## SnMgO2, sheet, +2% biaxial strain in its plane
r2SCAN meta-GGA results
average nearest-neighbor distance: 1.994 angstrom
out-of-plane distance between the outermost atoms: 6.646 angstrom
distance from oxygen to the closest atom in its first coordination shell: 1.928 angstrom
first-shell O bond distance (max.): 2.856 angstrom

## InGa2AsSb2 [P3m1, No. 156], +0.75% shear deformation between [0001] and [1-100]
DFT (PBEsol) results
average nearest-neighbor distance: 2.617 angstrom
distance from arsenic to the closest atom in its first coordination shell: 2.585 angstrom
first-shell As bond distance (max.): 2.624 angstrom

## cesium iodide (CsI) [Pm-3m, No. 221], in the unit cell of CsBr
DFT (PBE) results
average nearest-neighbor distance: 3.804 angstrom
mean distance d_avg of the 8 nearest atoms from the I site: 3.804 angstrom

## Ga3PAsSb [P3m1, No. 156], in the unit cell of In3PAsSb
DFT (PBE) results
average nearest-neighbor distance: 2.635 angstrom
mean distance d_avg of the 4 nearest atoms from the Ga site: 2.715 angstrom

## Ag2In2Sn [Cm, No. 8], (100) plane strained biaxially by +2%, remaining dimensions unchanged
DFT (PBEsol) results
average nearest-neighbor distance: 3.002 angstrom
distance from indium to the closest atom in its first coordination shell: 2.967 angstrom
first-shell In bond distance (max.): 3.552 angstrom

## baddeleyite (zirconium dioxide), +1.2% shear deformation between [010] and [001]
DFT (PBE) results
average nearest-neighbor distance: 2.095 angstrom
distance from zirconium to the closest atom in its first coordination shell: 2.058 angstrom
first-shell Zr bond distance (max.): 2.317 angstrom

## ordered Sn0.25Si0.75O2 [R3m, No. 160], in the unit cell of GeSi3O8
DFT-LDA results
average nearest-neighbor distance: 1.584 angstrom
mean distance d_avg of the 4 nearest atoms from the Sn site: 1.820 angstrom

## Ag2PdSn [Pmmn], on the lattice of Ag2NiSn
DFT (PBEsol) results
average nearest-neighbor distance: 2.734 angstrom
mean distance d_avg of the 12 nearest atoms from the Pd site: 2.842 angstrom

## indium monotelluride (InTe), 2D form, +0.5% in-plane uniaxial strain perpendicular to the shortest lattice vector
DFT (PBE) results
average nearest-neighbor distance: 2.855 angstrom
out-of-plane distance between the outermost atoms: 5.592 angstrom
distance from indium to the closest atom in its first coordination shell: 2.825 angstrom
first-shell In bond distance (max.): 2.889 angstrom
transverse in-plane strain ε_trans: -0.119 %

## GaPb3 [P6_3/mmc, No. 194], (0001) plane strained biaxially by +3%, remaining dimensions unchanged
DFT (PBE) results
average nearest-neighbor distance: 3.488 angstrom
distance from gallium to the closest atom in its first coordination shell: 3.520 angstrom
first-shell Ga bond distance (max.): 3.524 angstrom

## TiSnTaTe6, 2D form
r2SCAN meta-GGA results
average nearest-neighbor distance: 2.798 angstrom
out-of-plane distance between the outermost atoms: 3.369 angstrom
lattice parameter a: 6.954 angstrom
mean distance d_avg of the 3 nearest atoms from the Te site: 2.870 angstrom

## Sr2TiNbO6 [P4/mmm, No. 123], (100) plane strained biaxially by +2.4%, remaining dimensions unchanged
r2SCAN meta-GGA results
average nearest-neighbor distance: 2.176 angstrom
distance from titanium to the closest atom in its first coordination shell: 2.009 angstrom
first-shell Ti bond distance (max.): 2.043 angstrom

## In3Al4As3Sb4 [R3m, No. 160], in the unit cell of In3Ga4As3Sb4
DFT (PBE) results
average nearest-neighbor distance: 2.631 angstrom
mean distance d_avg of the 4 nearest atoms from the Al site: 2.653 angstrom

## ordered Sc0.25Ga0.25Al0.5N [P3m1, No. 156], (0001) plane strained biaxially by +1.5%, remaining dimensions unchanged
DFT (PBEsol) results
average nearest-neighbor distance: 1.943 angstrom
distance from gallium to the closest atom in its first coordination shell: 1.979 angstrom
first-shell Ga bond distance (max.): 1.982 angstrom

## RuCoPtSi6 [Imm2], +1.5% biaxial strain in the (100) plane, other dimensions held
DFT (PBE) results
average nearest-neighbor distance: 2.369 angstrom
distance from cobalt to the closest atom in its first coordination shell: 2.323 angstrom
first-shell Co bond distance (max.): 2.354 angstrom

## PbCdSSe [P3m1, No. 156], in the unit cell of PbZnSSe
PBE+D3(BJ) results
average nearest-neighbor distance: 2.628 angstrom
avg. 1NN shell distance (Cd site): 2.480 angstrom

## BiSbTe3 [P3m1], +4.5% uniaxial strain along [11-20], other dimensions held
r²SCAN+D3(BJ) results
average nearest-neighbor distance: 3.067 angstrom
distance from antimony to the closest atom in its first coordination shell: 3.006 angstrom
first-shell Sb bond distance (max.): 3.213 angstrom

## VCo3N [Pm-3m, No. 221], (001) plane strained biaxially by +1.5%, remaining dimensions unchanged
DFT (PBE) results
average nearest-neighbor distance: 2.045 angstrom
distance from nitrogen to the closest atom in its first coordination shell: 1.875 angstrom
first-shell N bond distance (max.): 1.903 angstrom

## 2H-silicon carbide, (0001) plane strained biaxially by +1.5%, remaining dimensions unchanged
r2SCAN meta-GGA results
average nearest-neighbor distance: 1.904 angstrom
distance from carbon to the closest atom in its first coordination shell: 1.904 angstrom
first-shell C bond distance (max.): 1.906 angstrom

## VWC2 [P3m1, No. 156], in the unit cell of TaWC2
DFT (PBEsol) results
average nearest-neighbor distance: 2.031 angstrom
mean distance d_avg of the 4 nearest atoms from the V site: 2.026 angstrom

## HfTiO4 [I-4m2], +0.75% shear strain between [110] and [001]
DFT (PBE) results
remark: doubtful: the cells may differ in a second way, such as a distortion that only some of them made, so their differences needn't come from the stated change
average nearest-neighbor distance: 1.948 angstrom
distance from oxygen to the closest atom in its first coordination shell: 1.892 angstrom

## B20 RuGe [P213], +3% biaxial strain in the (001) plane, other dimensions held
DFT (PBEsol) results
average nearest-neighbor distance: 2.473 angstrom
distance from germanium to the closest atom in its first coordination shell: 2.473 angstrom
first-shell Ge bond distance (max.): 3.102 angstrom

## CaPb2 [P6_3/mmc, No. 194], in the unit cell of CaIn2
DFT (PBEsol) results
average nearest-neighbor distance: 3.000 angstrom
mean distance d_avg of the 10 nearest atoms from the Pb site: 3.228 angstrom

## V3C2F [P-4m2, No. 115], in the unit cell of Ti3C2F
DFT (PBE) results
average nearest-neighbor distance: 2.173 angstrom
avg. 1NN shell distance (V site): 2.214 angstrom